Computed values

Cd2PbSiP4 in I-4 by PBEsol, with HSE06's band energies => momentum scattering time of holes 47 fs, thermopower magnitude at a hole density of 10¹⁸ cm⁻³ from the same model 480 uV/K, hole density-of-states effective mass (HSE06 bands) 0.86 m_0, weighted mobility of holes 87 cm2/V·s, basal-plane hole mobility (tetragonal, trigonal or hexagonal crystal) 100 cm2/V·s
Ag2SiTe2Se in Cmc21 by PBEsol, with HSE06's band energies => momentum scattering time of holes 34 fs, hole mobility along the highest-mobility axis (full matrix elements) 120 cm2/V·s, thermopower magnitude at a hole density of 10¹⁸ cm⁻³ from the same model 460 uV/K, hole density-of-states effective mass (HSE06 bands) 0.93 m_0, weighted hole mobility μ(m*_DOS/me)^(3/2) 67 cm2/V·s
Al2GeSe in I-42d by PBEsol, with HSE06's band energies => momentum scattering time of holes 20 fs, μh along c (tetragonal, trigonal or hexagonal) 43 cm2/V·s, hole mobility along the highest-mobility axis (full matrix elements) 61 cm2/V·s, thermopower magnitude at a hole density of 10¹⁸ cm⁻³ from the same model 540 uV/K, hole density-of-states effective mass (HSE06 bands) 2.04 m_0, μe ⊥ c (tetragonal, trigonal or hexagonal) 260 cm2/V·s
ZrCl2 in P63/mmc by PBEsol, with HSE06's band energies => momentum scattering time of holes 180 fs, μh along c (tetragonal, trigonal or hexagonal) 56 cm2/V·s, hole mobility along the highest-mobility axis (full matrix elements) 700 cm2/V·s, thermopower magnitude at a hole density of 10¹⁸ cm⁻³ from the same model 490 uV/K, hole density-of-states effective mass (HSE06 bands) 1.50 m_0, μe ⊥ c (tetragonal, trigonal or hexagonal) 89 cm2/V·s
cobalt arsenic sulfide in P213 by PBEsol, with HSE06's band energies => momentum scattering time of holes 82 fs, hole mobility along the highest-mobility axis (full matrix elements) 360 cm2/V·s, thermopower magnitude at a hole density of 10¹⁸ cm⁻³ from the same model 490 uV/K, hole density-of-states effective mass (HSE06 bands) 1.55 m_0, weighted electron mobility μ(m*_DOS/me)^(3/2) 250 cm2/V·s, weighted hole mobility μ(m*_DOS/me)^(3/2) 690 cm2/V·s
cadmium silicon phosphide chalcopyrite by PBEsol, with HSE06's band energies => momentum scattering time of holes 87 fs, μh along c (tetragonal, trigonal or hexagonal) 470 cm2/V·s, hole mobility along the highest-mobility axis (full matrix elements) 470 cm2/V·s, thermopower magnitude at a hole density of 10¹⁸ cm⁻³ from the same model 340 uV/K, hole density-of-states effective mass (HSE06 bands) 0.42 m_0, μe ⊥ c (tetragonal, trigonal or hexagonal) 630 cm2/V·s
B1 barium monoxide by PBEsol, with HSE06's band energies => momentum scattering time of holes 6 fs, hole mobility along the highest-mobility axis (full matrix elements) 11 cm2/V·s, thermopower magnitude at a hole density of 10¹⁸ cm⁻³ from the same model 590 uV/K, hole density-of-states effective mass (HSE06 bands) 3.14 m_0, weighted electron mobility μ(m*_DOS/me)^(3/2) 56 cm2/V·s, weighted hole mobility μ(m*_DOS/me)^(3/2) 62 cm2/V·s
sphalerite (zinc sulphide) by PBEsol, with HSE06's band energies => momentum scattering time of holes 23 fs, hole mobility along the highest-mobility axis (full matrix elements) 47 cm2/V·s, thermopower magnitude at a hole density of 10¹⁸ cm⁻³ from the same model 510 uV/K, hole density-of-states effective mass (HSE06 bands) 1.48 m_0, weighted electron mobility μ(m*_DOS/me)^(3/2) 40 cm2/V·s, weighted hole mobility μ(m*_DOS/me)^(3/2) 83 cm2/V·s
scandium oxysulfide in P63/mmc by PBEsol, with HSE06's band energies => momentum scattering time of holes 18 fs, μh along c (tetragonal, trigonal or hexagonal) 4 cm2/V·s, hole mobility along the highest-mobility axis (full matrix elements) 43 cm2/V·s, thermopower magnitude at a hole density of 10¹⁸ cm⁻³ from the same model 490 uV/K, hole density-of-states effective mass (HSE06 bands) 1.46 m_0, μe ⊥ c (tetragonal, trigonal or hexagonal) 83 cm2/V·s
CdZn3Se4 in P-43m by PBEsol, with HSE06's band energies => momentum scattering time of holes 26 fs, hole mobility along the highest-mobility axis (full matrix elements) 60 cm2/V·s, thermopower magnitude at a hole density of 10¹⁸ cm⁻³ from the same model 470 uV/K, hole density-of-states effective mass (HSE06 bands) 1.12 m_0, weighted electron mobility μ(m*_DOS/me)^(3/2) 36 cm2/V·s, weighted hole mobility μ(m*_DOS/me)^(3/2) 72 cm2/V·s
calcite-type indium orthoborate by PBEsol, with HSE06's band energies (remark: not converged) => momentum scattering time of holes 6 fs, μh along c (tetragonal, trigonal or hexagonal) 3 cm2/V·s, hole mobility along the highest-mobility axis (full matrix elements) 7 cm2/V·s, weighted hole mobility μ(m*_DOS/me)^(3/2) 83 cm2/V·s, basal-plane hole mobility (tetragonal, trigonal or hexagonal crystal) 7 cm2/V·s
Rb2BaBr4 in I-42d by PBEsol, with HSE06's band energies => momentum scattering time of holes 1 fs, μh along c (tetragonal, trigonal or hexagonal) 1 cm2/V·s, hole mobility along the highest-mobility axis (full matrix elements) 1 cm2/V·s, thermopower magnitude at a hole density of 10¹⁸ cm⁻³ from the same model 640 uV/K, hole density-of-states effective mass (HSE06 bands) 4.10 m_0, μe ⊥ c (tetragonal, trigonal or hexagonal) 36 cm2/V·s